Calculated properties

Within r2SCAN+rVV10, the anatase polymorph of TiO<sub>2</sub> with substitution of 1 Ti by Er and 1 O by F in every 16 formula units (min-energy config. found, stress = 0, SG Pm) (remark: not checked against measurements) is found to have an effective coordination number (ECN) of erbium of 5.8, a largest erbium shift from the ideal position of 0.01 angstrom, a largest oxygen shift from the ideal position of 0.35 angstrom and a largest fluorine shift from the ideal position of 0.56 angstrom.
Within B2GP-PLYP-D3(BJ)//ωB97X-D3(BJ), the gas-phase dissociation ScPhCl2 → ScPhCl + Cl (remark: not checked against measurements) is found to have a bond strength (BDE, 0 K) of 5.31 eV.